First-principles data

CaSn2Te3 (P-3m1, #164) | DFT (PBEsol) (remark: without LO-TO splitting) | highest zone-center phonon frequency 185 cm-1